DFT results

r2SCAN gives a CaSb2S2F4(114) slab (#139) (remark: perhaps lowered by a distortion) a surface energy σ of 0.27 J/m^2.

r2SCAN gives the (0001) surface of Nb5N6 (P63/mcm) a surface energy σ of 2.26 J/m^2.

r2SCAN predicts that the (101) surface of Rb8Na16NbSb7Se32 (I-42m) (remark: may be polar) has a surface energy σ of 0.36 J/m^2.

r2SCAN predicts that a Li2SnTeO6(101) slab (#34) has a surface energy σ of 0.99 J/m^2.

r2SCAN+rVV10 gives a TlCuTe(11-22) slab (#187) a surface energy σ of 0.45 J/m^2.

r2SCAN gives a Ca12Ag5In(110) slab (#71) a surface energy σ of 0.64 J/m^2.

r2SCAN gives a Ho2TeS2(01-11) slab (#164) a surface energy σ of 0.49 J/m^2.

r2SCAN gives a Zr2Ta3Si4(110) slab (#14) a surface energy σ of 2.35 J/m^2.

r2SCAN predicts that a tetragonal spinel LiZnNbO4(001) slab has a surface energy σ of 1.04 J/m^2.

r2SCAN predicts that a Pd3CuGa(100) slab (#63) has a surface energy σ of 1.54 J/m^2.

r2SCAN predicts that an Y2NiInSn5(115) slab (#38) (non-spin-polarized) has a surface energy σ of 0.85 J/m^2.

r2SCAN predicts that a HfTi2NbO(001) slab (#123) has a surface energy σ of 1.77 J/m^2.

r2SCAN gives a Ce2Cu2Zn(11-1) slab (#12) a surface energy σ of 1.03 J/m^2.

r2SCAN+rVV10 gives an AgZnGaTe3(301) slab (#21) a surface energy σ of 0.40 J/m^2.

r2SCAN predicts that a FePb2(112) slab (#140) has a surface energy σ of 0.52 J/m^2.

r2SCAN+U gives a LiMnVO4(011) slab (#63) a surface energy σ of 0.71 J/m^2.

r2SCAN gives a pyrochlore Cd2Ta2O7(111) slab (remark: may be polar) a surface energy σ of 2.01 J/m^2.

r2SCAN+rVV10 gives a Li2SrI4(201) slab (#65) a surface energy σ of 0.20 J/m^2.

r2SCAN+rVV10 gives a Ba8ZrTi7O24(101) slab (#107) a surface energy σ of 1.53 J/m^2.

r2SCAN gives a GdTl(110) slab (#123) a surface energy σ of 0.87 J/m^2.

r2SCAN gives a Ta2Ga(211) slab (#140) a surface energy σ of 2.56 J/m^2.

r2SCAN gives an Al17O21N3(1-11) slab (#1) a surface energy σ of 2.02 J/m^2.

r2SCAN gives a Mg6SiO8(210) slab (#225) a surface energy σ of 1.70 J/m^2.

r2SCAN predicts that a Pd4AuB(100) slab (#12) has a surface energy σ of 1.48 J/m^2.